According to r²SCAN+rVV10//rev-vdW-DF2, adsorbed Al(CH₃)₂ on a NiAl(110) surface terminated by aluminum and nickel and already carrying 2.4 acetylacetonate ligands per square nanometer (1.64 nm² cell, acac: acetylacetonate) (remark: the same calculation in rev-vdW-DF2 missed its lab check on clean surfaces) has a ΔEf (vs. Al(s), CH₄(g), H₂(g)) of 0.02 eV.

At the HISS level, an O vacancy near the interface of HfO2 on GaAs(110) (2.0 Å into the amorphous HfO2 from interface 1, the upper (110) face of GaAs against HfO2, at a site bonded to 3 Hf, Fermi level at the VBM of GaAs, against O2 molecules) (remark: one site in one model; a lower structure may be missing; not checked against measurements) shows a formation energy of the +2 charge state of 5.66 eV.

According to r²SCAN+rVV10//rev-vdW-DF2, cyclo[CCHCHCHCH] adsorbed on Ni-terminated δ-Ni2Si(100) (axes b < a < c) precovered with 15.3 Si per nm² (1.05 nm² cell) (remark: the same calculation in rev-vdW-DF2 missed its lab check on clean surfaces) has a formation energy (reference species: CH₄(g), H₂(g)) of 6.32 eV and a change in adsorption energy relative to the clean surface (positive = weaker binding) of 0.36 eV.

At the RPBE//rev-vdW-DF2 level, SiCl₂OCH₃/HfSi(210) (Si termination, lattice parameters b < c < a) (remark: the same calculation in rev-vdW-DF2 missed its lab check) shows a formation energy relative to CH₄(g), H₂O(g), SiH₄(g), HCl(g) and H₂(g) of -1.68 eV.

At the optB88-vdW//rev-vdW-DF2 level, SiHF₂ adsorbed on Si-terminated ZrSi₂(021) (axes c < a < b) (remark: the same calculation in rev-vdW-DF2 missed its lab check) shows a formation energy (gas-phase references: HF, SiH₄, H₂) of -3.45 eV.

According to optB88-vdW//rev-vdW-DF2, OOH on O/Rh(111) at an O precoverage of 11.9 atoms/nm² (1.01 nm² cell) (remark: the same calculation in rev-vdW-DF2 missed its lab check on clean surfaces; the layer rearranges into a higher form than its reference, and a lower one may exist; an adsorbed state may be short-lived) has a formation energy (reference species: H₂O(g), H₂(g)) of 3.80 eV.

According to r²SCAN+rVV10//rev-vdW-DF2, CH3CHI adsorbed on Mo(110) precovered with 3.6 PF3 per nm² (1.12 nm² cell) (remark: the same calculation in rev-vdW-DF2 missed its lab check on clean surfaces) has a formation energy (gas-phase references: CH₄, HI, H₂) of 1.92 eV.

At the RPBE//rev-vdW-DF2 level, CH3CHI adsorbed on Ir(111) precovered with 7.8 Cl per nm² (1.03 nm² cell) (remark: the same calculation in rev-vdW-DF2 missed its lab check on clean surfaces; the search may have missed a lower arrangement of the layer) shows a formation energy (gas-phase references: CH₄, HI, H₂) of 3.66 eV.

At the RPBE on r²SCAN geometries level, the neutral point defect V_Si in TiSi₂ (titanium disilicide) (Cmcm) (remark: not checked against measurements) shows a formation energy relative to bulk Si of 0.69 eV.

At the HISS level, a vacant O site near the interface of the HfO₂/SiO₂ stack on the (110) face of Si (0.2 Å into the amorphous SiO2 from interface 1, the upper (110) face of Si against SiO2, at a site bonded to 2 Si, Fermi level at the VBM of Si, against O2 molecules) (remark: one site in one model; not checked against measurements) shows a formation energy of the +1 charge state of 6.98 eV, a formation energy of the 0 charge state of 4.60 eV and a formation energy of the -1 charge state of 7.99 eV.

According to HISS, H_i close to the Ge(001)–GeO₂ boundary (0.1 Å into the Ge from interface 2, bonded to 1 O at charge +1, bonded to 1 O at charge -1, Fermi level at the VBM of Ge, against H2 molecules) (remark: one site in one model; not checked against measurements) has a formation energy of the +1 charge state of -0.22 eV.

At the HSE06 (relaxed in HSE06) level, O interstitial in amorphous In-Ga-Zn-O (In:Ga:Zn = 3:1:1) (at a site where it rests at charge 0 as a peroxide ion, with O bonded to Zn at 1.97 Å, Ga at 2.04 Å, and O bonded to In at 2.09 Å, In at 2.19 Å, Fermi level at the conduction band minimum, against ½O2) (remark: a learned potential made the glass; not checked against measurements, and a related check on crystals missed; one site in one model; includes a lasting rearrangement of the glass) shows an energy required to form the defect in charge state -1 of 0.88 eV and an energy required to form the defect in charge state -2 of -0.39 eV.

According to DFT-r2SCAN, an O vacancy near the interface of SiO2 on Si0.75Ge0.25(110) strained to Si (5.1 Å into the amorphous SiO2 from interface 1, at a site bonded to 2 Si, Fermi level at the VBM of Si0.75Ge0.25, against O2 molecules) (remark: one site in one model; the carrier is trapped on other atoms nearby; its rebonding leaves an atom further out short of a bond; the defect moves or rebonds away from this site; not checked against measurements) has a formation energy of the +1 charge state of 6.94 eV.

At the DFT-HSE06 level, a P vacancy near the HfO₂/In-terminated InP(001) interface (8.0 Å into the InP from interface 1, the upper cation-terminated (001) face of InP against HfO2, at a site bonded to 4 In, Fermi level at the VBM of InP, against black P) (remark: one site in one model; not converged with the cell's size; not checked against measurements) shows a formation energy of the +3 charge state of 1.31 eV, a formation energy of the +2 charge state of 1.75 eV and a formation energy of the +1 charge state of 1.76 eV.

At the HISS level, O interstitial near the amorphous HfO₂/amorphous InGaZn₄O₇ interface (1.6 Å into the amorphous HfO2 from interface 2, bonded to 1 O at charge +2, bonded to 1 Hf + 1 In + 2 Zn at charge -2, Fermi level at the VBM of amorphous InGaZn4O7, against O2 molecules) (remark: one site in one model; the defect moves or rebonds away from this site; its depth differs with its charge; not checked against measurements) shows a formation energy of the -1 charge state of 3.34 eV and a formation energy of the -2 charge state of 5.77 eV.

At the r²SCAN+rVV10//rev-vdW-DF2 level, atomic O adsorbed on Si-terminated NbSi₂(101̄2) precovered with 11.7 O per nm² (1.53 nm² cell) (remark: the same calculation in rev-vdW-DF2 missed its lab check on clean surfaces; the surface itself rearranges; the layer has a lower arrangement that the search missed; may include a further rebuilding of the surface) shows a formation energy (reference species: H₂O(g), H₂(g)) of -1.66 eV and a change in adsorption energy relative to the clean surface (positive = weaker binding) of -0.19 eV.

According to DFT-r2SCAN, Ga on As's site near the interface of Al2O3 on As-terminated GaAs(001) (3.4 Å into the GaAs from interface 2, the lower As-terminated (001) face of GaAs against Al2O3, at a site bonded to 4 Ga, Fermi level at the VBM of GaAs, against α-Ga and grey As) (remark: one site in one model; not converged with the cell's size; not checked against measurements) has a formation energy of the 0 charge state of 1.93 eV.

According to DFT-HSE06, H_i close to the Si(001)–Si₄O₅N₂ boundary (1.3 Å into the Si from interface 1, bonded to 1 N at charge +1, bonded to 1 Si at charge -1, Fermi level at the VBM of Si, against H2 molecules) (remark: one site in one model; its rebonding leaves an atom further out short of a bond; not checked against measurements) has a formation energy of the 0 charge state of 1.26 eV.

At the DFT-HSE06 level, Cl interstitial in amorphous In-Ga-Zn-O (In:Ga:Zn = 1:3:6) (at a site where it rests at charge -1 as a chloride ion, with Cl bonded to In at 2.55 Å, Zn at 2.58 Å, Zn at 2.64 Å, Fermi level at the conduction band minimum, against ½Cl2) (remark: a learned potential made the glass; not checked against measurements; one site in one model) shows an energy required to form the defect in charge state -1 of -1.43 eV.

At the DFT-HSE06 level, an O vacancy occupied by a single H atom in amorphous In-Ga-Sn-O (In:Ga:Sn = 4:1:1) (mean over sites, Fermi level at the conduction band minimum, against ½O2 and ½H2) (remark: a learned potential made the glass; not checked against measurements) shows an energy required to form the defect in charge state +1 of 2.76 eV.

According to HISS, one added water molecule (whole or as two hydroxyls) in amorphous Ga-Zn oxide (Ga:Zn = 5:1) (at a site beside a void where it rests at charge 0 as a whole molecule, with O bonded to Ga at 2.05 Å, Fermi level at the conduction band minimum, against water vapour) (remark: a learned potential made the glass; not checked against measurements, and a related check on crystals missed; without dispersion; one site in one model; includes a lasting rearrangement of the glass) has an energy required to form the defect in charge state 0 of -0.55 eV.

At the rev-vdW-DF2 level, the aluminum acetylacetonate species Al(acac)(CH₃) on Ru(101̄1) (acac: acetylacetonate) (remark: this method missed its lab check) shows an E_f (vs. Al(s), CH₄(g), H₂O(g), H₂(g)) of 1.20 eV.

At the DFT-HSE06 level, interstitial H in amorphous In2O3 (in cells of 150 atoms) (mean over sites, Fermi level at the conduction band minimum, against ½H2) (remark: a learned potential made the glass; not checked against measurements; some of its traps are shallow in r2SCAN, and may ionise in a larger cell) shows an energy required to form the defect in charge state -1 of 1.34 eV.

At the r²SCAN+rVV10//rev-vdW-DF2 level, SiH₃SiH₂SiH₂ adsorption on NiSi(111) terminated by both Ni and Si, bearing 1.9 preadsorbed ethylcyclopentadienyl ligands per nm² (1.54 nm² cell) (remark: the same calculation in rev-vdW-DF2 missed its lab check on clean surfaces) shows a formation energy (reference species: SiH₄(g), H₂(g)) of -1.10 eV.